formula & case & method & remark & result \\
\hline
amorphous 5:1:3 indium-gallium-zinc oxide & O atom (neighbours In at 2.06 Å (which has 4 O), In at 2.21 Å (6 O), In at 2.24 Å (5 O), In at 2.25 Å (6 O); 2.52 Å from the defect) at an O vacancy (charge +2; the missing O was bonded to 3 In and 1 Zn; nearest metals Zn at 2.2 Å, In at 2.4 Å, In at 2.5 Å, In at 2.6 Å and In at 3.0 Å), 1 eV broadening, energy scale calibrated to ZnO's measured peak & r²SCAN with half a core hole & such values missed their lab check; a learned potential made the glass & onset of the O K-edge absorption (where the cross-section reaches 0.25 Mb) 531.17 eV; centroid of the O K-edge absorption (over 528 to 548 eV) 538.52 eV; peak energy of the O K-edge absorption (1st of 4 peaks) 533.3 eV; peak energy of the O K-edge absorption (2nd of 4 peaks) 537.5 eV; peak energy of the O K-edge absorption (3rd of 4 peaks) 540.2 eV; peak energy of the O K-edge absorption (4th of 4 peaks) 546.2 eV \\
gallium zinc oxide (amorphous, 2 Ga per 1 Zn) & O atom (neighbours Ga at 1.83 Å (which has 5 O), Ga at 1.85 Å (4 O), Zn at 1.99 Å (4 O)), defect-free, quenched sample 4, 1 eV broadening, energy scale calibrated to ZnO's measured peak & LAK with a full core hole on r²SCAN geometries & such values missed their lab check; a learned potential made the glass & onset of the O K-edge absorption (where the cross-section reaches 0.25 Mb) 532.14 eV; centroid of the O K-edge absorption (over 528 to 548 eV) 539.02 eV; peak energy of the O K-edge absorption (1st of 3 peaks) 533.4 eV; peak energy of the O K-edge absorption (2nd of 3 peaks) 538.4 eV; peak energy of the O K-edge absorption (3rd of 3 peaks) 545.3 eV \\
amorphous 2:1:3 indium-gallium-zinc oxide & O atom (neighbours Zn at 1.90 Å (which has 2 O), Zn at 1.96 Å (4 O), Zn at 2.03 Å (5 O), Zn at 2.08 Å (4 O); 2.83 Å from the defect) at an O vacancy (charge 0; the missing O was bonded to 1 In and 2 Zn; nearest metals Zn at 1.2 Å, In at 1.8 Å, Zn at 2.5 Å, Zn at 3.3 Å and Zn at 3.3 Å), 1 eV broadening, energy scale calibrated to ZnO's measured peak & r²SCAN with a full core hole & such values missed their lab check; a learned potential made the glass & onset of the O K-edge absorption (where the cross-section reaches 0.25 Mb) 532.03 eV; centroid of the O K-edge absorption (over 528 to 548 eV) 538.38 eV; peak energy of the O K-edge absorption (1st of 2 peaks) 534.8 eV; peak energy of the O K-edge absorption (2nd of 2 peaks) 536.6 eV \\
indium zinc oxide (amorphous, 1 In per 5 Zn) & O atom (neighbours Zn at 1.94 Å (which has 4 O), Zn at 1.96 Å (4 O), Zn at 2.00 Å (4 O), In at 2.20 Å (6 O)), defect-free, quenched sample 1, 1 eV broadening, energy scale calibrated to ZnO's measured peak & LAK with a full core hole on r²SCAN geometries & such values missed their lab check; a learned potential made the glass & onset of the O K-edge absorption (where the cross-section reaches 0.25 Mb) 532.39 eV; centroid of the O K-edge absorption (over 528 to 548 eV) 538.27 eV; peak energy of the O K-edge absorption (1st of 2 peaks) 534.4 eV; peak energy of the O K-edge absorption (2nd of 2 peaks) 544.6 eV \\
amorphous In-Ga oxide (In:Ga = 2:1) & O atom (of a hydroxyl; neighbours Ga at 1.92 Å (which has 4 O), Ga at 2.17 Å (5 O), In at 2.37 Å (6 O); H at 0.994 Å; 0.99 Å from the defect) at interstitial H (charge +1; as a hydroxyl; nearest metals Ga at 2.2 Å, Ga at 2.5 Å, In at 2.7 Å, In at 2.8 Å and Ga at 2.8 Å), 1 eV broadening, energy scale calibrated to ZnO's measured peak & r²SCAN with a full core hole & such values missed their lab check; a learned potential made the glass & onset of the O K-edge absorption (where the cross-section reaches 0.25 Mb) 533.97 eV; centroid of the O K-edge absorption (over 528 to 548 eV) 539.49 eV; peak energy of the O K-edge absorption (1st of 2 peaks) 537.2 eV; peak energy of the O K-edge absorption (2nd of 2 peaks) 539.4 eV \\
amorphous Ga2O3 & O atom (neighbours Ga at 1.79 Å (which has 4 O), Ga at 1.88 Å (5 O), Ga at 1.92 Å (6 O)), defect-free, quenched sample 5, 1 eV broadening, energy scale calibrated to ZnO's measured peak & r²SCAN with a full core hole & such values missed their lab check; a learned potential made the glass & onset of the O K-edge absorption (where the cross-section reaches 0.25 Mb) 533.04 eV; centroid of the O K-edge absorption (over 528 to 548 eV) 539.20 eV; peak energy of the O K-edge absorption (1st of 3 peaks) 536.0 eV; peak energy of the O K-edge absorption (2nd of 3 peaks) 539.2 eV; peak energy of the O K-edge absorption (3rd of 3 peaks) 542.4 eV \\
indium gallium oxide (amorphous, 3 In per 1 Ga) & O atom (neighbours Ga at 1.85 Å (which has 4 O), In at 2.10 Å (6 O), In at 2.24 Å (6 O)), defect-free, quenched sample 5, 1 eV broadening, energy scale calibrated to ZnO's measured peak & LAK with a full core hole on r²SCAN geometries & such values missed their lab check; a learned potential made the glass & onset of the O K-edge absorption (where the cross-section reaches 0.25 Mb) 531.80 eV; centroid of the O K-edge absorption (over 528 to 548 eV) 538.01 eV; peak energy of the O K-edge absorption (1st of 3 peaks) 533.7 eV; peak energy of the O K-edge absorption (2nd of 3 peaks) 540.6 eV; peak energy of the O K-edge absorption (3rd of 3 peaks) 545.0 eV \\
indium gallium oxide (amorphous, 1 In per 1 Ga) & O atom (neighbours Ga at 1.94 Å (which has 4 O), Ga at 1.97 Å (5 O), In at 2.04 Å (4 O)), defect-free, quenched sample 7, 1 eV broadening, energy scale calibrated to ZnO's measured peak & r²SCAN with half a core hole & such values missed their lab check; a learned potential made the glass & onset of the O K-edge absorption (where the cross-section reaches 0.25 Mb) 530.86 eV; centroid of the O K-edge absorption (over 528 to 548 eV) 539.04 eV; peak energy of the O K-edge absorption (1st of 3 peaks) 532.0 eV; peak energy of the O K-edge absorption (2nd of 3 peaks) 534.8 eV; peak energy of the O K-edge absorption (3rd of 3 peaks) 541.2 eV \\
amorphous 3:2:1 indium-gallium-zinc oxide & O atom (neighbours Ga at 1.88 Å (which has 4 O), In at 2.09 Å (6 O), In at 2.28 Å (5 O)), defect-free, quenched sample 5, 1 eV broadening, energy scale calibrated to ZnO's measured peak & LAK with a full core hole on r²SCAN geometries & such values missed their lab check; a learned potential made the glass & onset of the O K-edge absorption (where the cross-section reaches 0.25 Mb) 531.55 eV; centroid of the O K-edge absorption (over 528 to 548 eV) 538.02 eV; peak energy of the O K-edge absorption (1st of 2 peaks) 533.5 eV; peak energy of the O K-edge absorption (2nd of 2 peaks) 536.7 eV \\
indium zinc oxide (amorphous, 1 In per 2 Zn) & O atom (neighbours Zn at 1.88 Å (which has 4 O), In at 2.10 Å (5 O), In at 2.13 Å (5 O)), defect-free, quenched sample 4, 1 eV broadening, energy scale calibrated to ZnO's measured peak & LAK with a full core hole on r²SCAN geometries & such values missed their lab check; a learned potential made the glass & onset of the O K-edge absorption (where the cross-section reaches 0.25 Mb) 531.61 eV; centroid of the O K-edge absorption (over 528 to 548 eV) 538.18 eV; peak energy of the O K-edge absorption (1st of 2 peaks) 533.3 eV; peak energy of the O K-edge absorption (2nd of 2 peaks) 539.0 eV \\
amorphous 4:1:1 indium-gallium-zinc oxide & O atom (neighbours Ga at 1.83 Å (which has 4 O), In at 2.06 Å (5 O), In at 2.11 Å (5 O); 2.66 Å from the defect) at an O vacancy (charge +2; the missing O was bonded to 2 In and 1 Ga; nearest metals In at 2.3 Å, Ga at 2.6 Å, In at 2.8 Å, Zn at 3.0 Å and In at 3.8 Å), 1 eV broadening, energy scale calibrated to ZnO's measured peak & LAK with a full core hole on r²SCAN geometries & such values missed their lab check; a learned potential made the glass & onset of the O K-edge absorption (where the cross-section reaches 0.25 Mb) 531.64 eV; centroid of the O K-edge absorption (over 528 to 548 eV) 538.36 eV; peak energy of the O K-edge absorption (1st of 3 peaks) 533.3 eV; peak energy of the O K-edge absorption (2nd of 3 peaks) 537.1 eV; peak energy of the O K-edge absorption (3rd of 3 peaks) 539.1 eV \\
amorphous 2:3:1 indium-gallium-zinc oxide & random O atom, defect-free & r²SCAN with half a core hole & such values missed their lab check; a learned potential made the glass & onset of the O K-edge absorption (where the cross-section reaches 0.25 Mb, with 1 eV broadening, calibrated to ZnO's measured peak, mean over the 4 sites where it's bonded to 3 Ga) 533.27 eV; onset of the O K-edge absorption (where the cross-section reaches 0.25 Mb, with 1 eV broadening, calibrated to ZnO's measured peak, mean over the 9 sites where it's bonded to 2 In and 1 Ga) 531.88 eV; onset of the O K-edge absorption (where the cross-section reaches 0.25 Mb, with 1 eV broadening, calibrated to ZnO's measured peak, mean over the 3 sites where it's bonded to 2 In and 2 Ga) 532.26 eV; onset of the O K-edge absorption (where the cross-section reaches 0.25 Mb, with 1 eV broadening, calibrated to ZnO's measured peak, mean over the 6 sites where it's bonded to 2 In, 1 Ga and 1 Zn) 531.90 eV; onset of the O K-edge absorption (where the cross-section reaches 0.25 Mb, with 1 eV broadening, calibrated to ZnO's measured peak, mean over the 13 sites where it's bonded to 1 In and 2 Ga) 532.32 eV; onset of the O K-edge absorption (where the cross-section reaches 0.25 Mb, with 1 eV broadening, calibrated to ZnO's measured peak, mean over the 4 sites where it's bonded to 1 In, 2 Ga and 1 Zn) 532.72 eV \\
amorphous 10:1:1 indium-gallium-zinc oxide & hydroxyl's O at interstitial H (charge +1) & LAK with a full core hole on r²SCAN geometries & such values missed their lab check; a learned potential made the glass; some sites aren't minima in HSE06; some sites include a lasting rearrangement of the glass & onset of the O K-edge absorption (where the cross-section reaches 0.25 Mb, with 1 eV broadening, calibrated to ZnO's measured peak, mean over 28 sites) 533.31 eV; onset of the O K-edge absorption (where the cross-section reaches 0.25 Mb, with 1 eV broadening, calibrated to ZnO's measured peak, lowest of 28 sites) 532.53 eV; onset of the O K-edge absorption (where the cross-section reaches 0.25 Mb, with 1 eV broadening, calibrated to ZnO's measured peak, highest of 28 sites) 533.80 eV; scatter (1σ) of the onset of the O K-edge absorption (over 28 sites) 0.31 eV; onset of the O K-edge absorption (where the cross-section reaches 0.25 Mb, with 1 eV broadening, calibrated to ZnO's measured peak, mean over the 6 sites where it's bonded to 2 In) 533.16 eV; onset of the O K-edge absorption (where the cross-section reaches 0.25 Mb, with 1 eV broadening, calibrated to ZnO's measured peak, mean over the 7 sites where it's bonded to 2 In and 1 Zn) 533.44 eV \\
indium gallium oxide (amorphous, 1 In per 5 Ga) & O atom (neighbours Ga at 1.85 Å (which has 4 O), Ga at 1.91 Å (4 O), Ga at 1.96 Å (4 O); 2.23 Å from the defect) at an O vacancy (charge +2; the missing O was bonded to 3 Ga; nearest metals Ga at 1.8 Å, Ga at 2.3 Å, Ga at 2.4 Å, Ga at 2.5 Å and In at 3.5 Å), 1 eV broadening, energy scale calibrated to ZnO's measured peak & r²SCAN with a full core hole & such values missed their lab check; a learned potential made the glass & onset of the O K-edge absorption (where the cross-section reaches 0.25 Mb) 532.98 eV; centroid of the O K-edge absorption (over 528 to 548 eV) 538.58 eV; peak energy of the O K-edge absorption (1st of 2 peaks) 534.4 eV; peak energy of the O K-edge absorption (2nd of 2 peaks) 539.9 eV \\
low-density a-InGaZnO$_{4}$ model with ρ = 4.75 g·cm⁻³ & random O atom, defect-free & r²SCAN with a full core hole & such values missed their lab check; a learned potential made the glass & onset of the O K-edge absorption (where the cross-section reaches 0.25 Mb, with 1 eV broadening, calibrated to ZnO's measured peak, mean over 64 sites) 531.86 eV; onset of the O K-edge absorption (where the cross-section reaches 0.25 Mb, with 1 eV broadening, calibrated to ZnO's measured peak, lowest of 64 sites) 530.51 eV; onset of the O K-edge absorption (where the cross-section reaches 0.25 Mb, with 1 eV broadening, calibrated to ZnO's measured peak, highest of 64 sites) 533.25 eV; scatter (1σ) of the onset of the O K-edge absorption (over 64 sites) 0.52 eV; onset of the O K-edge absorption (where the cross-section reaches 0.25 Mb, with 1 eV broadening, calibrated to ZnO's measured peak, mean over the 7 sites where it's bonded to 2 Ga and 1 Zn) 532.51 eV; onset of the O K-edge absorption (where the cross-section reaches 0.25 Mb, with 1 eV broadening, calibrated to ZnO's measured peak, mean over the 9 sites where it's bonded to 2 In and 1 Ga) 531.62 eV \\
amorphous 1:1:2 indium-gallium-zinc oxide & O atom (neighbours Zn at 1.86 Å (which has 3 O), Ga at 1.87 Å (4 O), Ga at 1.89 Å (4 O); 3.33 Å from the defect) at an O vacancy (charge +2; the missing O was bonded to 2 In and 1 Ga; nearest metals In at 2.3 Å, In at 2.3 Å, Ga at 3.2 Å, Ga at 3.3 Å and Ga at 3.3 Å), 1 eV broadening, energy scale calibrated to ZnO's measured peak & LAK with a full core hole on r²SCAN geometries & such values missed their lab check; a learned potential made the glass; includes a lasting rearrangement of the glass & onset of the O K-edge absorption (where the cross-section reaches 0.25 Mb) 532.23 eV; centroid of the O K-edge absorption (over 528 to 548 eV) 538.71 eV; peak energy of the O K-edge absorption (1st of 4 peaks) 534.3 eV; peak energy of the O K-edge absorption (2nd of 4 peaks) 535.4 eV; peak energy of the O K-edge absorption (3rd of 4 peaks) 537.9 eV; peak energy of the O K-edge absorption (4th of 4 peaks) 545.5 eV \\